First-principles data

r2SCAN+rVV10 predicts that the 237Np Mössbauer spectrum of K₃La₂NpS₆ (No. 12) has an isomer shift at Np nuclei (NpAl₂ standard) of 22 mm/s.
r2SCAN+rVV10 gives the 237Np Mössbauer spectrum of Ag5NpCl12 (P-1) an isomer shift at Np nuclei (NpAl₂ standard) of -4 mm/s.
r2SCAN+rVV10 gives the 237Np Mössbauer spectrum of NaNpH2Cl8 (P-1) an isomer shift at Np nuclei (NpAl₂ standard) of -27 mm/s.
DFT (r2SCAN) gives the 237Np Mössbauer spectrum of Np₂Rh₃Ir₃ (No. 47) an isomer shift at Np nuclei (NpAl₂ standard) of -32 mm/s.
DFT (r2SCAN) gives the 237Np Mössbauer spectrum of Tl₄PaNp₃O₁₂ (No. 148) an isomer shift at Np nuclei (NpAl₂ standard) of -33 mm/s.
DFT (r2SCAN) gives the 237Np Mössbauer spectrum of PbNp(PO₄)₂ (No. 148) an isomer shift at Np nuclei (NpAl₂ standard) of -7 mm/s.
DFT (r2SCAN) predicts that the 237Np Mössbauer spectrum of Rb₂NaNp₃O₁₂ (No. 166) has an isomer shift at Np nuclei (NpAl₂ standard) of -80 mm/s, a Np quadrupole interaction eQV_zz of 214.57 mm/s, an electric field gradient Vzz at Np of 110 ×10²¹ V/m² and a (Vxx − Vyy)/Vzz at the Np site of 0.26.
DFT (r2SCAN) gives the 237Np Mössbauer spectrum of LiCuNp₂O₂Te₂ (No. 115) an isomer shift at Np nuclei (NpAl₂ standard) of 25 mm/s.
DFT (r2SCAN) predicts that the 237Np Mössbauer spectrum of CsCaNpCl₆ (No. 163) has an isomer shift at Np nuclei (NpAl₂ standard) of 29 mm/s.
DFT (r2SCAN) predicts that the 237Np Mössbauer spectrum of Ga₂NpCl₆ (No. 136) has an isomer shift at Np nuclei (NpAl₂ standard) of -3 mm/s.
DFT (r2SCAN) predicts that the 237Np Mössbauer spectrum of Li₂MnNpO₆ (No. 1) has an isomer shift at Np nuclei (NpAl₂ standard) of -81 mm/s.
r2SCAN+rVV10 predicts that the 237Np Mössbauer spectrum of NpHf₂Se₆ (No. 12) has an isomer shift at Np nuclei (NpAl₂ standard) of -1 mm/s.
r2SCAN+rVV10 predicts that the 237Np Mössbauer spectrum of Na2NpI6 (R-3) has an isomer shift at Np nuclei (NpAl₂ standard) of 1 mm/s.
DFT (r2SCAN) gives the 237Np Mössbauer spectrum of K₃NpO₄(OH)₂·2H₂O (No. 14) an isomer shift at Np nuclei (NpAl₂ standard) of -77 mm/s, a Np quadrupole interaction eQV_zz of -126.70 mm/s, an electric field gradient Vzz at Np of -64.8 ×10²¹ V/m² and a (Vxx − Vyy)/Vzz at the Np site of 0.61.
r2SCAN+rVV10 predicts that the 237Np Mössbauer spectrum of Na₂PaNpTe₄ (No. 10) has an isomer shift at Np nuclei (NpAl₂ standard) of 24 mm/s.
r2SCAN+rVV10 predicts that the 237Np Mössbauer spectrum of K₂PbNpS₄ (No. 10) has an isomer shift at Np nuclei (NpAl₂ standard) of -2 mm/s.